Relaxed structures from a DFT study of these cases:
- C on O's site with added H near the interface of amorphous Al2O3 on amorphous InGaZn4O7
- C on O's site near the interface of amorphous Al2O3 on amorphous InGaZn4O7

They can include metastable forms and reference structures, such as a clean host or a free molecule. Learned potentials proposed many of the starting structures, and made any amorphous part.

A periodic cell (Al52CGa11In11O154Zn44, charge +3, net moment 1 μB), relaxed in r2SCAN:
273
Lattice="11 0 0 0 11 0 0 0 25.5228" pbc="T T T"
O 2.183 0.256 0.076
Zn 0.531 1.254 0.127
Al 3.613 1.294 0.059
Zn 3.582 4.273 0.085
Zn 2.524 6.766 0.059
O 5.52 3.845 0.166
O 8.591 7.748 0.216
Al 10.665 4.562 0.304
Zn 5.085 8.643 0.381
Ga 6.642 0.451 0.483
Zn 10.561 7.872 0.497
In 7.526 5.804 0.63
O 7.003 9.687 0.638
O 3.185 8.729 0.753
Zn 8.662 2.201 1.375
O 3.021 5.565 1.423
O 5.974 7.207 1.414
O 3.988 1.827 1.711
O 10.452 1.452 1.823
O 7.77 3.836 1.991
O 6.888 1.298 2.109
O 10.841 4.43 2.108
In 5.724 3.132 2.239
O 0.748 7.616 2.231
In 7.747 8.382 2.168
Zn 1.331 5.745 2.435
Zn 4.494 6.45 2.362
O 8.442 6.448 2.534
Zn 2.341 8.81 2.537
Zn 10.79 10.808 2.8
Ga 3.058 0.893 3.043
Zn 0.395 2.715 3.08
O 9.54 9.286 3.108
O 1.713 10.583 3.119
O 4.934 4.818 3.346
In 9.018 4.696 3.446
O 3.825 7.862 3.595
O 2.199 2.414 3.746
O 4.467 10.906 3.743
Zn 6.364 0.526 3.765
Zn 10.596 7.731 3.814
O 6.997 9.499 3.793
O 1.976 5.461 4.339
Zn 5.114 9.089 4.351
O 5.385 2.383 4.471
Ga 8.669 10.165 4.554
O 10.259 3.302 4.66
In 3.437 3.845 4.662
O 10.304 0.163 4.803
Zn 5.841 5.715 4.809
O 9.882 6.205 4.97
Zn 2.632 7.251 4.986
O 7.591 4.636 5.102
O 0.95 8.351 5.091
Zn 1.093 10.36 5.306
O 7.671 0.522 5.373
Zn 4.489 0.853 5.535
In 0.42 4.814 5.62
O 6.743 7.133 5.746
Zn 9.575 1.695 5.862
O 2.694 0.458 6.002
Ga 8.295 6.151 5.989
O 4.769 4.592 6.107
In 6.534 3.146 6.164
O 5.117 9.707 6.212
O 9.006 8.949 6.273
O 1.951 3.63 6.542
O 3.049 7.804 6.811
Zn 6.656 10.835 6.93
Zn 1.722 1.727 6.986
O 5.519 1.499 7.168
In 0.9 7.948 7.246
Zn 5.897 8.175 7.192
Zn 3.286 9.833 7.17
O 8.321 2.494 7.256
C 9.556 8.564 7.265
O 1.141 9.964 7.365
O 10.872 1.567 7.46
O 0.75 5.855 7.454
O 8.674 6.087 7.769
Zn 4.689 4.858 7.995
O 6.403 4.104 8.32
Ga 1.811 4.151 8.362
O 6.84 9.557 8.393
Zn 9.832 2.766 8.526
Zn 0.202 0.022 8.624
Zn 4.199 1.381 8.631
O 5.356 6.837 8.56
Zn 3.394 7.049 8.55
Zn 7.016 2.328 8.792
Zn 10.275 5.806 8.786
O 2.544 2.393 8.897
Zn 7.155 5.741 8.929
O 3.954 10.459 8.92
O 3.163 5.152 9.148
O 0.136 4.051 9.291
O 2.007 8.021 9.428
In 8.514 8.715 9.402
O 9.65 10.439 9.681
O 5.737 1.454 9.978
Zn 5.691 10.28 10.022
O 8.628 2.275 10.123
O 10.273 7.239 10.103
O 1.203 0.152 10.298
O 7.515 7.087 10.338
Zn 5.574 7.348 10.485
In 2.811 9.74 10.59
Ga 8.598 0.514 10.806
Ga 0.98 7.362 10.823
In 2.19 1.862 10.992
O 7.329 10.241 11.143
O 4.673 8.881 11.187
Zn 0.335 4.425 11.296
Zn 3.428 5.163 11.259
Ga 5.388 2.5 11.439
O 6.549 3.974 11.373
Ga 8.309 3.573 11.453
Zn 10.866 10.204 11.47
O 3.728 3.273 11.617
O 9.481 4.954 11.65
O 1.607 5.832 11.647
O 3.529 0.402 11.755
Zn 8.899 6.955 11.763
O 1.188 8.848 11.891
O 4.913 6.211 11.968
O 0.652 2.729 12.126
O 9.691 0.492 12.266
O 9.412 8.667 12.564
Zn 6.386 5.357 12.856
O 8.389 2.619 13.032
Zn 4.697 7.942 12.996
Zn 7.796 9.668 13.007
O 5.65 1.595 13.116
Ga 10.179 2.042 13.216
Al 4.109 0.554 13.388
O 8.012 6.253 13.575
Zn 0.056 8.556 13.588
Zn 9.692 5.329 13.773
O 2.975 7.575 13.876
Zn 4.244 3.332 14.038
O 6.372 8.373 14.042
O 3.181 1.706 14.229
Ga 6.998 2.385 14.226
Zn 1.558 2.713 14.16
O 2.639 4.479 14.206
O 0.234 6.66 14.197
O 6.119 4.078 14.339
Al 2.036 6.145 14.267
O 4.223 9.998 14.293
O 0.236 1.248 14.411
O 10.467 3.732 14.371
O 7.201 10.703 14.564
O 1.206 9.633 14.753
Al 2.836 8.975 14.949
Al 7.566 7.345 14.967
Al 5.791 9.795 15.238
Al 0.332 10.974 15.539
O 7.755 1.895 15.815
O 9.102 7.78 15.812
O 9.669 10.41 15.922
Al 8.095 0.186 15.999
O 4.254 5.679 15.987
O 4.535 3.234 16.144
Al 10.717 3.766 16.115
Al 5.843 4.802 16.074
O 1.745 6.044 16.066
Al 0.069 6.766 16.057
O 1.454 3.238 16.248
Al 2.933 4.382 16.196
O 6.721 6.409 16.157
O 5.316 0.162 16.533
O 10.061 5.403 16.557
O 3.158 8.462 16.581
O 6.438 8.922 16.657
O 0.879 0.496 17.042
O 7.354 4.178 16.971
Al 9.699 8.978 16.977
Al 4.803 1.777 17.118
O 0.312 8.236 17.058
O 9.808 2.863 17.248
Al 3.464 6.464 17.431
Al 1.572 1.961 17.536
Al 7.916 2.546 17.564
Al 8.546 5.336 17.564
O 7.713 0.03 17.739
Al 6.386 7.455 17.765
Al 1.904 8.668 17.84
O 3.249 1.52 17.933
O 3.034 4.702 17.951
Al 6.064 10.252 17.981
O 6.125 2.351 18.202
O 5.008 6.508 18.402
O 7.76 6.599 18.52
O 2.397 7.202 18.627
O 9.442 9.432 18.668
O 1.056 2.913 18.922
O 2.197 10.043 18.854
O 5.9 8.799 19.027
O 8.749 1.909 19.12
Al 10.173 3.062 19.13
O 9.146 4.568 19.105
O 5.076 0.142 19.323
Al 8.917 0.143 19.261
Al 3.31 0.348 19.271
Al 2.476 4.154 19.508
Al 5.709 3.092 19.733
O 3.906 3.075 20.117
O 6.429 4.688 20.051
O 1.103 5.271 20.068
Al 5.162 5.924 20.073
O 0.694 8.396 20.139
Al 9.966 8.501 20.065
Al 8.143 5.619 20.155
O 10.65 0.245 20.266
Al 1.98 6.945 20.331
Al 1.157 10.131 20.43
O 9.28 6.996 20.457
O 3.544 5.56 20.638
Al 4.996 8.637 20.555
O 7.727 10.778 20.558
O 2.418 0.422 20.805
Al 6.087 0.336 20.882
O 10.514 3.022 20.966
O 3.266 8.324 20.966
O 5.89 2.064 21.156
O 5.819 7.157 21.184
Al 0.542 4.364 21.444
Al 10.723 1.413 21.682
O 9.495 9.171 21.655
O 5.259 9.968 21.653
Al 4.245 2.605 21.86
O 8.345 5.533 22.02
O 2.15 3.756 22.077
O 1.796 6.606 22.143
Al 8.994 7.287 22.19
Al 8.379 10.462 22.235
O 0.933 10.037 22.367
O 9.209 1.107 22.52
Al 3.263 5.324 22.512
Al 2.334 0.292 22.589
Al 2.926 8.076 22.726
O 3.945 1.126 22.787
O 4.684 4.067 22.822
O 6.804 0.31 22.978
O 1.044 1.578 22.97
O 10.765 4.812 22.988
O 7.611 7.91 23.035
Al 5.942 7.224 23.09
O 4.168 6.841 23.18
Al 8.929 4.566 23.331
O 10.39 7.48 23.293
O 7.53 3.366 23.397
Al 10.588 9.295 23.393
Al 5.05 10.539 23.385
Al 7.87 1.646 23.53
O 3.234 9.83 23.503
Al 0.755 6.356 23.654
Al 1.626 3.225 23.786
O 8.939 9.937 23.909
Al 6.02 4.198 23.989
O 2.3 5.088 24.129
O 5.749 8.87 24.106
O 6.483 5.868 24.215
O 1.875 7.868 24.191
Al 7.71 8.856 24.588
O 2.988 2.674 24.778
Al 2.097 9.528 25.026
O 5.038 0.365 25.094
O 0.369 3.119 25.108
O 9.057 4.743 25.107
O 0.275 9.54 25.116
O 8.003 1.427 25.253
O 0.379 6.128 25.464

A periodic cell (Al52CGa11In11O154Zn44, charge +3, net moment 1 μB), relaxed in r2SCAN:
273
Lattice="11 0 0 0 11 0 0 0 25.5228" pbc="T T T"
O 2.191 0.3 0.06
Zn 0.552 1.325 0.109
Al 3.63 1.33 0.064
Zn 3.618 4.348 0.095
Zn 2.455 6.813 0.131
O 5.621 3.965 0.182
Al 10.657 4.615 0.339
O 8.542 7.649 0.332
Zn 10.568 7.906 0.406
Zn 5.098 8.644 0.395
Ga 6.68 0.509 0.505
In 7.345 5.719 0.508
O 7.006 9.726 0.623
O 3.213 8.773 0.74
Zn 8.643 2.38 1.393
O 3.03 5.603 1.459
O 6.034 7.169 1.488
O 3.995 1.893 1.713
O 10.457 1.653 1.785
O 6.923 1.423 2.118
O 7.776 4.129 2.101
O 0.777 7.646 2.117
O 10.774 4.591 2.166
In 7.736 8.479 2.166
In 5.706 3.186 2.299
Zn 1.365 5.8 2.542
Zn 4.465 6.521 2.467
Zn 2.332 8.889 2.509
Zn 10.799 0.01 2.74
O 9.507 9.578 2.879
Ga 3.079 0.941 3.048
Zn 0.4 2.803 3.12
O 1.707 10.66 3.066
O 4.937 4.856 3.38
O 8.638 6.984 3.508
Zn 10.489 7.969 3.519
In 9.066 4.815 3.618
O 3.681 7.923 3.587
O 4.475 10.954 3.736
Zn 6.372 0.59 3.797
O 2.205 2.443 3.785
O 7.001 9.566 3.783
O 1.959 5.441 4.428
Zn 5.1 9.052 4.385
O 5.444 2.446 4.474
Ga 8.749 10.242 4.561
O 10.276 3.316 4.673
In 3.477 3.828 4.69
O 10.379 0.267 4.76
O 0.792 8.333 4.924
Zn 5.795 5.633 4.953
Zn 2.532 7.31 5.066
Zn 1.084 10.352 5.215
O 7.708 0.605 5.341
O 6.079 7.437 5.346
Ga 7.904 7.476 5.291
O 7.729 4.803 5.439
O 9.817 5.866 5.528
Zn 4.452 0.691 5.615
In 0.521 4.713 5.812
O 8.966 8.874 5.84
Zn 9.543 1.695 5.891
O 2.603 0.327 6.04
O 4.746 4.542 6.18
C 8.582 5.817 6.2
O 5.082 9.848 6.198
In 6.516 3.117 6.282
O 1.988 3.569 6.695
O 3.314 7.782 6.76
In 10.781 8.11 6.777
Zn 6.712 10.804 6.888
Zn 1.666 1.63 6.977
O 5.481 1.462 7.155
Zn 5.343 8.174 7.187
O 8.297 2.426 7.309
O 0.966 9.686 7.346
Zn 3.033 9.705 7.282
O 0.768 6.27 7.362
O 10.851 1.499 7.51
O 8.762 5.506 7.518
Zn 4.675 5.001 8.065
Zn 2.517 6.849 8.209
O 6.34 4.043 8.358
O 6.817 9.564 8.364
Zn 9.822 2.754 8.543
O 5.505 6.754 8.471
Zn 4.238 1.21 8.638
Ga 1.936 3.819 8.566
Zn 0.216 10.904 8.626
Zn 10.414 5.843 8.736
Zn 7.21 5.707 8.78
Zn 7.003 2.301 8.875
O 3.924 10.314 8.922
O 2.539 2.125 8.952
In 8.521 8.65 9.114
O 3.078 5.101 9.164
O 0.198 4.053 9.257
O 9.622 10.33 9.647
O 2.398 7.74 9.848
O 5.713 1.375 9.991
Zn 5.755 10.216 10.031
O 8.653 2.228 10.122
O 7.618 7.042 10.181
O 10.451 7.043 10.219
Zn 5.536 7.292 10.338
O 1.238 10.971 10.28
In 2.904 9.606 10.678
Ga 8.638 0.455 10.807
Ga 1.103 7.258 11.027
In 2.161 1.685 11.068
O 4.841 8.848 11.225
O 7.288 10.351 11.242
Zn 0.33 4.403 11.325
Zn 3.461 5.1 11.271
O 6.538 3.862 11.402
Zn 10.84 10.039 11.417
Ga 5.352 2.414 11.456
O 3.683 3.178 11.532
Ga 8.303 3.493 11.47
O 9.47 4.873 11.646
Zn 8.929 6.953 11.673
O 3.533 0.299 11.827
O 4.961 6.16 11.886
O 1.657 5.727 11.987
O 1.194 8.8 12.008
O 0.676 2.693 12.118
O 9.815 0.467 12.19
O 9.388 8.658 12.54
Zn 6.396 5.303 12.825
O 8.405 2.51 13.032
Zn 4.744 7.855 12.972
Zn 7.748 9.621 12.995
O 5.619 1.572 13.169
Ga 10.211 1.985 13.202
Al 4.109 0.488 13.456
O 8.006 6.235 13.525
Zn 10.983 8.576 13.64
Zn 9.669 5.293 13.727
O 2.997 7.499 13.823
Al 1.962 6.055 14.002
Zn 4.291 3.245 14.116
O 0.161 6.652 14.129
O 6.379 8.333 14.063
Ga 7.018 2.347 14.234
Zn 1.587 2.688 14.166
O 2.708 4.417 14.187
O 3.181 1.638 14.294
O 10.47 3.707 14.344
O 6.171 4.055 14.347
O 4.225 9.929 14.335
O 0.265 1.219 14.419
O 7.212 10.664 14.587
O 1.22 9.573 14.809
Al 7.594 7.302 14.937
Al 2.843 8.861 14.93
Al 5.802 9.75 15.244
Al 0.37 10.953 15.556
O 7.771 1.866 15.831
O 9.111 7.789 15.781
O 1.722 5.988 15.895
O 9.7 10.398 15.947
Al 8.116 0.158 16.007
O 4.306 5.697 15.986
Al 0.087 6.733 15.986
Al 10.72 3.762 16.087
Al 2.898 4.474 16.124
Al 5.867 4.78 16.075
O 1.46 3.248 16.229
O 4.583 3.241 16.162
O 6.804 6.374 16.179
O 5.325 0.149 16.541
O 10.057 5.397 16.529
O 3.174 8.368 16.579
O 6.42 8.897 16.677
O 7.36 4.151 17.002
Al 9.724 8.946 16.975
O 0.899 0.502 17.057
Al 4.825 1.774 17.116
O 0.321 8.173 17.059
O 9.827 2.86 17.241
Al 3.534 6.503 17.42
Al 1.596 1.978 17.505
Al 8.55 5.334 17.542
Al 7.934 2.527 17.565
O 7.724 0 17.75
Al 6.433 7.446 17.775
Al 1.907 8.633 17.826
O 3.266 1.526 17.929
O 3.019 4.749 17.897
Al 6.071 10.233 17.971
O 6.144 2.32 18.228
O 5.05 6.513 18.414
O 7.798 6.594 18.538
O 2.429 7.191 18.632
O 9.467 9.418 18.672
O 2.203 10.019 18.839
O 1.079 2.925 18.902
O 8.778 1.894 19.116
Al 10.194 3.056 19.108
O 9.177 4.565 19.099
O 5.949 8.799 19.05
Al 3.303 0.334 19.241
O 5.063 0.106 19.318
Al 8.929 0.129 19.258
Al 2.474 4.165 19.436
Al 5.716 3.105 19.73
O 3.907 3.12 20.085
O 6.452 4.693 20.07
O 1.136 5.265 20.078
Al 8.183 5.614 20.147
Al 5.193 5.939 20.083
Al 9.987 8.503 20.076
O 0.713 8.39 20.159
O 10.665 0.229 20.276
Al 2.015 6.944 20.332
Al 1.178 10.125 20.42
O 9.304 7 20.475
O 3.571 5.602 20.647
Al 5.017 8.664 20.556
O 7.74 10.798 20.58
Al 6.083 0.344 20.835
O 2.433 0.428 20.794
O 10.543 3.003 20.96
O 3.287 8.359 20.973
O 5.856 2.058 21.149
O 5.845 7.184 21.188
Al 0.581 4.335 21.436
Al 10.746 1.399 21.688
O 9.504 9.177 21.676
O 5.3 9.988 21.674
Al 4.191 2.623 21.829
O 8.379 5.526 22.026
O 2.194 3.747 22.091
O 1.814 6.626 22.142
Al 9.011 7.28 22.201
Al 8.376 10.465 22.257
O 0.951 10.056 22.367
Al 3.285 5.352 22.504
Al 2.347 0.309 22.587
O 9.245 1.09 22.556
Al 2.941 8.097 22.728
O 3.943 1.152 22.8
O 4.685 4.069 22.795
O 6.836 0.318 23.044
O 1.06 1.599 23
O 10.802 4.801 22.982
Al 5.942 7.251 23.058
O 7.636 7.888 23.074
O 4.18 6.867 23.17
Al 8.973 4.553 23.321
O 10.403 7.486 23.312
O 7.558 3.361 23.379
Al 10.6 9.31 23.373
Al 5.075 10.579 23.397
O 3.257 9.853 23.506
Al 7.91 1.647 23.558
Al 0.786 6.362 23.642
Al 1.663 3.274 23.809
Al 6.03 4.18 23.915
O 8.944 9.911 23.944
O 2.324 5.12 24.129
O 6.458 5.859 24.121
O 5.768 8.867 24.124
O 1.894 7.887 24.198
Al 7.704 8.841 24.609
O 3.044 2.737 24.798
Al 2.116 9.562 25.011
O 5.067 0.411 25.116
O 0.417 3.2 25.145
O 9.04 4.736 25.12
O 0.289 9.568 25.093
O 8.042 1.502 25.292
O 0.372 6.151 25.435

A periodic cell (Al52CGa11In11O154Zn44, charge +3, net moment 1 μB), relaxed in r2SCAN:
273
Lattice="11 0 0 0 11 0 0 0 25.5228" pbc="T T T"
O 2.2 0.317 0.001
Al 3.644 1.347 0.009
Zn 0.578 1.346 0.14
O 5.603 3.973 0.148
Zn 3.609 4.372 0.055
Zn 2.381 6.856 0.19
Al 10.659 4.611 0.337
O 8.546 7.649 0.311
Zn 10.556 7.905 0.438
Zn 5.084 8.645 0.371
Ga 6.68 0.497 0.51
In 7.364 5.727 0.492
O 7.016 9.717 0.61
O 3.201 8.788 0.756
Zn 8.638 2.383 1.351
O 3.002 5.595 1.436
O 6.017 7.17 1.424
O 4.001 1.915 1.662
O 10.441 1.635 1.792
O 7.774 4.103 2.018
O 6.919 1.424 2.107
O 0.8 7.613 2.128
O 10.772 4.561 2.16
In 7.715 8.461 2.17
In 5.723 3.207 2.268
Zn 4.456 6.523 2.386
Zn 1.361 5.754 2.556
Zn 2.34 8.872 2.557
Zn 10.711 10.94 2.669
O 9.545 9.439 2.918
O 1.696 10.711 2.944
Ga 3.09 0.976 2.979
Zn 0.352 2.794 3.152
O 4.873 4.857 3.316
O 8.479 6.895 3.384
In 8.998 4.806 3.603
Zn 10.513 7.793 3.579
O 3.806 7.943 3.576
O 6.986 9.673 3.708
O 4.431 0.009 3.779
Zn 6.371 0.64 3.821
O 2.185 2.434 3.78
O 5.488 2.477 4.442
O 2.009 5.48 4.433
Zn 5.223 9.047 4.409
In 3.459 3.843 4.647
Ga 8.732 10.117 4.587
O 10.362 0.239 4.725
O 10.24 3.384 4.715
Zn 5.744 5.754 4.811
O 1.052 8.508 4.812
Zn 1.187 10.479 4.947
Zn 2.681 7.317 5.052
O 7.557 4.959 5.168
O 10.131 6.363 5.163
Ga 8.15 7.017 5.341
O 7.752 0.526 5.404
O 6.307 7.441 5.466
Zn 4.396 0.696 5.636
In 0.444 4.855 5.75
O 9.015 8.706 5.783
Zn 9.489 1.643 5.876
O 2.526 0.277 6.12
O 4.718 4.615 6.114
In 6.546 3.309 6.185
O 5.023 9.847 6.203
In 10.907 8.072 6.515
O 1.835 3.573 6.656
O 3.389 7.696 6.803
Zn 6.664 10.806 6.871
Zn 1.562 1.634 6.972
O 5.508 1.544 7.12
O 8.317 2.598 7.24
Zn 5.46 8.144 7.188
Zn 3.037 9.644 7.273
O 0.674 6.255 7.449
O 10.767 1.335 7.529
C 8.477 6.692 7.584
O 1.04 9.273 7.713
Zn 4.647 5.135 7.946
O 8.846 5.641 8.015
Zn 2.389 6.949 8.239
O 6.287 4.12 8.407
O 6.662 9.576 8.363
Zn 9.843 2.694 8.529
Ga 1.95 3.833 8.502
Zn 4.247 1.233 8.579
O 5.467 6.793 8.624
Zn 0.17 10.723 8.59
Zn 6.959 2.33 8.737
O 2.543 2.132 8.896
O 3.855 10.357 8.941
O 3.054 5.127 9.123
Zn 10.665 5.818 9.057
O 0.234 3.957 9.308
In 8.152 8.619 9.396
Zn 6.757 5.509 9.623
O 9.55 10.179 9.599
O 5.743 1.385 9.97
O 2.64 7.659 10.006
O 8.605 2.193 10.063
Zn 5.649 10.267 10.05
O 1.137 0.006 10.283
Zn 4.765 7.405 10.258
O 10.598 7.087 10.41
O 7.611 6.955 10.498
Ga 8.621 0.409 10.706
In 2.813 9.721 10.701
In 2.123 1.725 10.989
O 7.33 10.182 11.122
Ga 1.253 7.275 11.177
O 6.579 3.952 11.313
Zn 3.452 5.061 11.262
O 4.742 8.977 11.323
Ga 5.367 2.454 11.408
Ga 8.34 3.462 11.433
Zn 0.372 4.39 11.423
Zn 10.764 9.982 11.413
O 3.692 3.179 11.483
O 9.509 4.833 11.658
O 3.492 0.392 11.822
Zn 9.041 6.951 11.795
O 4.918 6.171 11.87
O 1.243 8.873 12.046
O 9.751 0.477 12.126
O 1.71 5.697 12.06
O 0.697 2.668 12.154
O 9.441 8.707 12.597
Zn 6.419 5.39 12.806
O 8.399 2.525 13.013
Zn 4.773 7.876 12.994
Zn 7.756 9.624 12.982
O 5.637 1.604 13.114
Ga 10.2 1.952 13.185
Al 4.117 0.512 13.438
O 8.045 6.233 13.569
Zn 0.022 8.598 13.699
Zn 9.674 5.255 13.783
O 3.011 7.501 13.835
Al 1.997 6.044 14.046
Zn 4.306 3.26 14.123
O 0.184 6.651 14.136
O 6.409 8.34 14.058
Ga 7.019 2.375 14.223
Zn 1.602 2.638 14.181
O 2.712 4.393 14.213
O 3.227 1.64 14.345
O 6.173 4.087 14.306
O 4.247 9.944 14.318
O 0.268 1.166 14.377
O 10.477 3.664 14.355
O 7.219 10.684 14.557
O 1.255 9.583 14.845
Al 2.875 8.872 14.938
Al 7.612 7.316 14.962
Al 5.819 9.768 15.243
Al 0.375 10.953 15.57
O 7.779 1.875 15.809
O 9.139 7.775 15.795
O 1.734 5.983 15.917
O 9.704 10.386 15.929
Al 8.126 0.164 15.989
O 4.306 5.69 15.978
Al 0.097 6.731 15.998
Al 10.734 3.744 16.097
Al 2.911 4.454 16.139
Al 5.875 4.786 16.068
O 1.47 3.23 16.235
O 4.622 3.245 16.16
O 6.789 6.386 16.173
O 5.347 0.148 16.535
O 10.069 5.383 16.518
O 3.204 8.371 16.582
O 6.478 8.912 16.661
O 7.378 4.153 16.978
Al 9.737 8.948 16.98
O 0.876 0.521 17.07
Al 4.84 1.772 17.113
O 0.338 8.178 17.059
O 9.831 2.848 17.243
Al 3.543 6.495 17.418
Al 1.608 1.977 17.528
Al 8.566 5.326 17.543
Al 7.941 2.522 17.562
O 7.747 0.029 17.736
Al 6.442 7.452 17.768
Al 1.928 8.635 17.826
O 3.28 1.517 17.92
O 3.038 4.736 17.904
Al 6.1 10.247 17.974
O 6.158 2.325 18.219
O 5.062 6.51 18.403
O 7.81 6.595 18.521
O 2.438 7.187 18.624
O 9.473 9.427 18.667
O 2.223 10.028 18.828
O 1.088 2.931 18.913
O 5.948 8.8 19.027
O 8.777 1.905 19.125
Al 10.2 3.057 19.114
O 9.189 4.57 19.092
Al 3.33 0.335 19.247
O 5.092 0.118 19.317
Al 8.946 0.141 19.259
Al 2.497 4.179 19.46
Al 5.733 3.099 19.729
O 3.924 3.106 20.078
O 6.464 4.691 20.056
O 1.134 5.279 20.065
Al 8.191 5.619 20.142
Al 5.201 5.931 20.072
O 0.724 8.4 20.138
Al 9.997 8.51 20.07
O 10.679 0.238 20.265
Al 2.015 6.952 20.324
Al 1.191 10.132 20.416
O 9.31 7.007 20.461
Al 5.021 8.659 20.541
O 3.574 5.588 20.624
O 7.753 10.785 20.566
O 2.451 0.422 20.793
Al 6.105 0.342 20.859
O 10.538 3.01 20.956
O 3.293 8.352 20.958
O 5.873 2.06 21.151
O 5.855 7.18 21.166
Al 0.58 4.344 21.421
Al 10.75 1.407 21.683
O 9.523 9.179 21.668
O 5.299 9.978 21.66
Al 4.204 2.62 21.826
O 8.395 5.528 22.011
O 2.197 3.753 22.059
O 1.821 6.633 22.129
Al 9.023 7.283 22.192
Al 8.391 10.456 22.249
O 0.957 10.059 22.367
O 9.246 1.088 22.54
Al 3.287 5.351 22.491
Al 2.351 0.311 22.589
Al 2.953 8.092 22.723
O 3.953 1.149 22.797
O 4.691 4.074 22.776
O 6.837 0.312 23.002
O 1.065 1.61 22.973
O 10.811 4.796 22.973
Al 5.954 7.25 23.042
O 7.643 7.903 23.048
O 4.193 6.86 23.145
Al 8.98 4.55 23.309
O 10.416 7.483 23.297
O 7.562 3.36 23.362
Al 10.611 9.304 23.38
Al 5.08 10.561 23.387
Al 7.905 1.644 23.537
O 3.266 9.845 23.496
Al 0.8 6.36 23.638
Al 1.653 3.283 23.785
Al 6.035 4.187 23.9
O 8.954 9.91 23.936
O 2.31 5.121 24.103
O 6.483 5.861 24.095
O 5.772 8.865 24.108
O 1.907 7.885 24.194
Al 7.714 8.837 24.603
O 3.045 2.753 24.757
Al 2.12 9.565 25.008
O 5.077 0.404 25.098
O 0.421 3.199 25.137
O 9.053 4.735 25.099
O 0.294 9.552 25.105
O 8.033 1.484 25.267
O 0.365 6.154 25.431
